Simulation summary

At the SevenNet-l3i5 (machine-learned potential) level, HfV$_4$C$_5$ [R-3m] shows a ΔE$_f$ of -0.53 eV/atom. Measurements on Bi2Te3 (rhombohedral, R-3m) find a density of 7.85 g/cm³. At the r²SCAN+D3(BJ) level, Bi2Te3 [Fmm2] shows a lattice constant a of 4.393 angstrom, a unit cell dimension b of 21.71 angstrom, a cell length c of 7.522 angstrom, a density of 7.415 g/cc and an average nearest-neighbor distance of 3.094 angstrom. According to r²SCAN, NaH$_6$PO$_6$ [P2$_1$2$_1$2$_1$] has a longest Na bond length in the first coordination shell of 2.494 angstrom. At the HSEsol level, RbKNaAuF$_6$ [F-43m] shows a theoretical band-gap energy of 0.00 eV. At the r²SCAN+D3(BJ)-ATM level, C$_6$H$_{14}$N$_2$ [P2$_1$/c] shows a CBM effective mass of 1.19 m_e. According to r²SCAN, Cu4ZnHgGe2S2Se6 [Cm] (+1.5% biaxial strain in the (001) plane) (remark: doubtful: the gap is so narrow that the bands may be crossed or inverted) has a theoretical band-gap energy of 0.02 eV. At the HSEsol level, Pb2SeS3 [Pmc21] shows a strong-absorption onset (α = 10 μm⁻¹) of 1.652 eV, a 589 nm reflectivity of 34.88 %, a 589 nm refractive index of 3.716, an absorption index k at 589 nm of 0.764, a 193 nm refractive index of 1.428 and an absorption index k at 193 nm of 2.085. According to HSE06, SnGeSi$_{10}$ [P3m1] has a theoretical band-gap energy of 0.48 eV. According to r²SCAN, LiZn$_2$GaO$_4$ [I-42m] has a V/N of 11.3 Å³/atom. At the GLLB-SC level, GeSb$_4$S$_7$ [P-3m1] ((0001)-plane biaxial strain: +1.5%, cell clamped out of plane) shows a reciprocal of the direction-averaged inverse hole effective mass of 0.528 m_e. According to LDA, Ga$_2$STe$_2$ [C2/m] ([001], [010] shear strain component = +3.6%) has a theoretical band-gap energy of 0.82 eV. According to GGA-PBEsol, Y4Rh2Co2BC [I4/mmm] has a lattice constant a of 6.924 angstrom, a cell length c of 7.195 angstrom, a density of 6.761 g/cc, an average nearest-neighbor distance of 2.289 angstrom, a shortest bond length from Co to its first coordination sphere of 1.775 angstrom and a longest Co bond length in the first coordination shell of 1.822 angstrom.